HSE06 gives BiY2Sb (R-3m) a calculated band gap with spin-orbit coupling of 0.00 eV.
r²SCAN predicts that LiAm5Se8 (I-4) has a calculated band gap with spin-orbit coupling of 0.00 eV.
r²SCAN predicts that Ir2Zr5 (C2/c) has a calculated band gap with spin-orbit coupling of 0.00 eV.
r²SCAN gives IrCuSrO5 (C2/c) a calculated band gap with spin-orbit coupling of 0.00 eV.
r²SCAN predicts that MnFeCo2Ir2Ga2 (P-4m2) has a calculated band gap with spin-orbit coupling of 0.00 eV.
r²SCAN gives AgIr4S8 (C2/m) a calculated band gap with spin-orbit coupling of 0.00 eV.
r²SCAN predicts that Pt5GeAs (P4/mmm) has a calculated band gap with spin-orbit coupling of 0.00 eV.
r²SCAN predicts that NiIr2Ga3 (P4/mmm) has a calculated band gap with spin-orbit coupling of 0.00 eV.
r2SCAN+rVV10 gives In3TbPm2Te6 (C2/m) (remark: 4f levels left out) a calculated band gap with spin-orbit coupling of 0.00 eV.
r²SCAN gives Mg5NiAu4 (P4/mmm) a calculated band gap with spin-orbit coupling of 0.00 eV.
r²SCAN predicts that Zn6IrRh (Pmm2) has a calculated band gap with spin-orbit coupling of 0.00 eV.
r²SCAN gives AgPdHf (P4/nmm) a calculated band gap with spin-orbit coupling of 0.00 eV.